{"compound": "gaseous HfF2", "system": "name: hafnium difluoride", "method": "ωB97M-V//ωB97X-D3(BJ)", "remark": "the spin-orbit correction may lower a closed shell slightly too much", "energy change of the cation on relaxation from the neutral geometry [eV]": -0.26, "E(anion//anion) − E(anion//neutral) [eV]": -0.16}
{"compound": "dissociation of adsorbed CH3NH2 into adsorbed CH2NH2 and an adsorbed H atom on Si-terminated PtSi(011) (axes b < a < c)", "method": "optB88-vdW//rev-vdW-DF2", "remark": "not checked against measurements", "reaction energy E_rxn, non-interacting separate adsorbates [eV]": 0.03}